rev-vdW-DF2 run on solid In(C13H20N2O2)Cl (C13H20N2O2 has SMILES CC([O-])=CC(C)=NCCCN=C(C)C=C(C)[O-]), molecular crystal, SG P-1, 4 f.u./primitive cell finished: average In–Cl bond length = 2.427 angstrom, average In–O bond length = 2.142 angstrom, average In–N bond length = 2.192 angstrom, shortest Cl···H contact between neighbouring molecules = 2.47 angstrom, shortest C···H contact between neighbouring molecules = 2.66 angstrom, shortest O···H contact between neighbouring molecules = 2.41 angstrom